Calculated properties

## molybdenum (Mo) (No. 229), substitutional Al-P pair (both on Mo sites), 108 atoms in the defect-free supercell
r2SCAN results
remark: this method missed its lab check on indium's pairs in Cu and Ag; may not be converged with the k-mesh
binding energy (most stable structure identified, positive for attraction and negative for repulsion): 0.027 eV

## Ru (P63/mmc), C-F pair (interstitial C and F off-centre on a vacant Ru site), 96-site supercell, 3.54 Å apart, sharing no host neighbours, C beside 6 Ru, F beside 3 Ru
RPBE on rescaled r2SCAN geometries results
remark: not checked against measurements; may include binding to the vacancy beside F; the interaction reaches far, so further shells and periodic images may matter
binding energy E_b (positive values indicate an attractive interaction): 0.283 eV